* an O vacancy with added S near the interface of amorphous Al2O3 on β-Ga2O3(-201), 1.1 Å into the β-Ga2O3 from interface 1: DFT-r2SCAN (remark: one site in one model; not checked against measurements) passivation reaction energy (negative if exothermic) exchanging atoms with orthorhombic S8 (Fermi level at mid-gap of β-Ga2O3) 0.23 eV, passivation reaction energy (negative if exothermic) from H2S, releasing H2 (Fermi level at mid-gap of β-Ga2O3) 0.51 eV
* V_O + S near the interface of a-SiO2 on a-InGaZnO4, 0.7 Å into the amorphous InGaZnO4 from interface 2: DFT-r2SCAN (remark: one site in one model; a lower structure may be missing; not checked against measurements) passivation reaction energy (negative if exothermic) exchanging atoms with orthorhombic S8, Fermi level at mid-gap of amorphous InGaZnO4 0.79 eV, passivation energy by reaction with H2S and release of H2, negative if exothermic, Fermi level at midgap of amorphous InGaZnO4 1.07 eV